Formula  Symmetry  Functional  ΔEf [eV atom⁻¹]
hexagonal ScBe5  P6/mmm  r2SCAN  -0.2
AcHgH2F8  P-1  r2SCAN  -2.4
DyNiGe2  Cmcm  r2SCAN  -0.8
tetragonal Ba2AgGa4Al3  P-4m2  r2SCAN  -0.4
rhombohedral CaLaSbTe  R3m  r2SCAN+rVV10  -1.7
tetragonal ThAgAsO  P4/nmm  r2SCAN  -2.0
orthorhombic FrSbTeO6  Imma  r2SCAN  -1.5
tetragonal Fe6CoGe  P4/mmm  r2SCAN  -0.1
monoclinic AgCrBr4  P2/m  r2SCAN+U+rVV10  -0.8
rhombohedral Y2Rh3Pt  R-3m  r2SCAN  -0.9
triclinic C22H20F12HgN4P2  P-1  r2SCAN+rVV10  -0.7
monoclinic Ba2SrBiO6  P21/c  r2SCAN  -2.2
rhombohedral Zr2(PO4)3  R-3c  r2SCAN  -2.8
monoclinic Mg(H2SO4)2(HSO4)2  P21/c  r2SCAN+rVV10  -1.5
monoclinic NaAlTeS  Cc  r2SCAN+rVV10  -1.1
Er3Co11B4  P6/mmm  r2SCAN  -0.3
orthorhombic Sc3PtGaAl2Ge2  Amm2  r2SCAN  -0.9
monoclinic Cu5O2(SeO3)2Cl2  P21/c  r2SCAN+U  -0.9
monoclinic Na3SmEr2Te6  C2/m  r2SCAN+rVV10  -1.6
rhombohedral HgIn2PaI6  R3  r2SCAN+rVV10  -0.7
hexagonal Nb3GaC2  P63/mmc  r2SCAN  -0.6
YAlSn2  P4/mmm  r2SCAN  -0.4
orthorhombic Pd6Ag5Bi  Immm  r2SCAN  -0.1
cubic DyRh3B  Pm-3m  r2SCAN  -0.9
tetragonal AgAuO2  I4122  r2SCAN  -0.2
SrSe3  P21  r2SCAN+rVV10  -1.1
Y6Co2Au  Immm  r2SCAN  -0.2
trigonal BaNpTaO6  P-31c  r2SCAN  -3.3
trigonal AgNiNpO6  P-31c  r2SCAN+U  -1.4
monoclinic LaAu2Sn2  P21/m  r2SCAN  -0.7
cubic Tl5GaCl8  F-43m  r2SCAN+rVV10  -1.2
orthorhombic CaCu4Si2  Cmmm  r2SCAN  -0.3